First-principles data

compound	space group	system	method	remark	result
As2BaNbNi	I-4m2	neutral missing As atom (V_As), calculated in a cell of 25 atoms	r2SCAN+rVV10	-	density of states within about 0.4 eV of the Fermi energy 0.653 states/eV per atom
Co2Si2Zr	I4/mmm	Pd-for-Co substitution (Pd_Co), sublattice concentration 1/10	N12	-	density of states within about 0.4 eV of the Fermi energy 0.607 states/eV per atom
Sb4Te7Y	P-3m1	Nb-for-Sb substitution (Nb_Sb) (6-fold site), sublattice concentration 1/12	GGA-PBEsol	-	density of states within about 0.4 eV of the Fermi energy 0.562 states/eV per atom
Hf2VCN2	P3m1	Ta substituting for Hf (next to 6 N), 1 in 8	BEEF-vdW	doubtful: the cells may differ in a second way, such as a distortion that only some of them made, so their differences needn't come from the stated change	density of states within about 0.4 eV of the Fermi energy 0.382 states/eV per atom
Mn2Pd9Al	P4/mmm	-	r²SCAN	-	density of states within about 0.4 eV of the Fermi energy 0.739 states/eV per atom; spin polarization near E_F -12.03 %; max. atomic spin moment m_s 4.243 μ_B
GaRu2Sc4Zn	R-3m	Ag-for-Zn substitution (Ag_Zn), sublattice concentration 1/4	HSE12	-	density of states within about 0.4 eV of the Fermi energy 0.381 states/eV per atom
Mo3VS5Se3	P3m1	neutral S-on-Mo antisite (site 1 of 3), 36-atom cell	HSE06+D3(BJ)	-	density of states within about 0.4 eV of the Fermi energy 0.153 states/eV per atom; spin polarization near E_F 1.68 %; total spin magnetic moment of the cell 3.236 μ_B; max. atomic spin moment m_s 1.127 μ_B
AlAu2Mg3Y3	P-62m	neutral missing Mg atom (V_Mg), calculated in a cell of 27 atoms	GGA-PBEsol	-	density of states within about 0.4 eV of the Fermi energy 0.651 states/eV per atom
CaCoIrSi2	I-4m2	neutral O in an interstitial position (O_i), calculated in a cell of 25 atoms	r²SCAN	-	density of states within about 0.4 eV of the Fermi energy 0.350 states/eV per atom
Cu3Pt	Pm-3m	Bi-for-Cu substitution (Bi_Cu), sublattice concentration 1/24	GGA-PBEsol	-	density of states within about 0.4 eV of the Fermi energy 0.337 states/eV per atom
Ag3F8	P21/c	Hg-for-Ag substitution (Hg_Ag) (site 1 of 2), Hg doping level: 16.7%	N12	-	density of states within about 0.4 eV of the Fermi energy 0.306 states/eV per atom
Nb9NiPt17	Imm2	-	r²SCAN	-	density of states within about 0.4 eV of the Fermi energy 0.545 states/eV per atom